DFT results

| Crystal | Symmetry | System | Functional | Remark | Formation energy [eV per atom] | experimental value |
|---|---|---|---|---|---|---|
| orthorhombic Hf2 Mo1 Pb2 Zr1 | Immm | - | PET-MAD-S 1.6 (machine-learned potential) | doubtful: it relaxed to a cell whose proportions differ from the given one's by over 8% | -0.1 | - |
| hexagonal C2 Si1 W1 | P63mc | - | SevenNet-l3i5 (machine-learned potential) | - | 0.2 | - |
| marcasite-type FeP2 | Pnnm | - | LDA | doubtful: it includes the strain energy of another functional's geometry | -0.7 | formation enthalpy = -46 kcal/mol (298 K) |
| monoclinic Co1 Cu1 | C2/m | - | PBEsol | - | 0.1 | - |
| rhombohedral Al4 As1 Bi3 O12 | R3m | - | PBE | - | -2.1 | - |
| tetragonal Ca2 Hf1 O6 Ru1 | I4/m | - | rSCAN | doubtful: it includes the strain energy of another functional's geometry | -2.9 | - |
| orthorhombic Cu7 Pd1 | Pmmm | - | WC | doubtful: it includes the strain energy of another functional's geometry | 0.0 | - |
| BaSrHfZrO6 | P4/nmm | - | PBEsol | - | -3.4 | - |
| CuTlSe2 | I-42d | - | PBE+D3(BJ) | doubtful: it includes the strain energy of another functional's geometry | -0.2 | formation enthalpy = -97.91 kJ/mol (298 K, EMF) |
| cubic ordered Al0.25Ga0.75P | P-43m | - | revPBE | - | -0.5 | - |
| ZrO2 | P42/nmc | - | PBE | - | -3.5 | ZrO2 (phase not stated): formation enthalpy = -1100.6 kJ/mol, or -3.8023 eV/atom (298 K) |
| monoclinic Nb1 S4 Se4 W3 | Cm | nanosheet, 1L | PET-OMAD-S (machine-learned potential) | doubtful: it includes the strain energy of another functional's geometry | -0.8 | - |